Cu adatom on Os(0001)
functional: transition-state theory on RPBE with r2SCAN+rVV10's prefactor
remark: the same calculation in r2SCAN+rVV10 missed its lab check on barriers
rate per path of hopping in the easiest direction (25 °C): 1.3e+10 s⁻¹
rate per path of hopping in the easiest direction (100 °C): 3.7e+10 s⁻¹

In interstitial in a-Ta3N5, charge +1, Fermi level at mid-gap, mean over cells' lowest sites
functional: HSE06 on r2SCAN geometries
remark: not checked against measurements; a learned potential made the glass; charge or spin leaves the guest in some cells
solution energy (against a free In atom): -2.61 eV